F-decorated O vacancy near the interface of amorphous SiO2 on amorphous InGaZnO4, at a depth of 0.8 Å in amorphous InGaZnO4 from interface 1
functional: r²SCAN
remark: one site in one model; shallow levels aren't counted
stable charge state across the a-InGaZnO4 band gap: 1 e

V_O with 2 added F near the a-Al2O3/a-InGaZnO4 interface, at a depth of 5.1 Å in amorphous Al2O3 from interface 1
functional: HISS
remark: one site in one model; shallow levels aren't counted
stable charge state across the a-InGaZnO4 band gap: 0.00 e